{"compound": "rhombohedral CuI4Na3", "space_group": "R-3m, no. 166", "system": "at 2 GPa", "method": "HSEsol", "calculated smallest direct gap [eV]": 3.469}
{"compound": "tetragonal C5GeSi4", "space_group": "I-4m2, no. 119", "method": "GFN1-xTB (tight binding)", "elastic constant C33 [GPa]": 319.5, "elastic constant C44 [GPa]": 167.4}
{"compound": "SnGeSi2O8", "space_group": "P3", "system": "at 6 GPa", "method": "HSE06@PBE", "calculated band gap [eV]": 4.93}
{"compound": "4H-germanium carbide", "method": "GW (G0W0@PBEsol)", "calculated band gap [eV]": 2.90}
{"compound": "orthorhombic BaI2", "space_group": "Pnma", "method": "r2SCAN+D3(BJ)", "calculated band gap [eV]": 3.95}
{"compound": "LaNdH6", "space_group": "R-3m", "method": "LDA", "net moment [μB/atom]": 0.39}
{"compound": "trigonal CdHgSe4Zn2", "space_group": "P3m1, no. 156", "system": "P3m1 order with 30% unlike pairs", "method": "PBEsol", "volume [Å³/atom]": 25.4}
{"compound": "VTaO4", "space_group": "Cmc21", "method": "r²SCAN", "remark": "not the ground state; doubtful: it includes the strain energy of another functional's geometry", "energy of formation [eV/atom]": -2.75}
{"compound": "rhombohedral BiGaS3", "space_group": "R3c, no. 161", "system": "at 0.5 GPa", "method": "PBEsol", "volume [Å³/atom]": 21.7}
{"compound": "rhombohedral CsLiNb2O6", "space_group": "R3, no. 146", "method": "PBE", "density [g/cm³]": 3.958, "mean distance to the nearest neighbour [Å]": 2.021, "lattice constant a [Å]": 5.372, "lattice constant c [Å]": 21.23, "mean distance from the Cs site to its 6 nearest neighbours [Å]": 3.110}
{"compound": "InB2N2Sb", "space_group": "P3m1", "system": "at 3 GPa", "method": "rev-vdW-DF2", "volume [Å³/atom]": 11.8}
{"compound": "orthorhombic HfMgO6PbSr", "space_group": "Pmm2, no. 25", "method": "PBEsol", "mean electron mass [m_e]": 0.45}